DFT results

Al5As2PSb2 (space group C2)
functional: DFT (LDA)
remark: doubtful: it includes the strain energy of another functional's geometry
energy relative to the composition-weighted average of Al5As3Sb2 and Al5P3Sb2 in their C2 forms: 0.697 meV per atom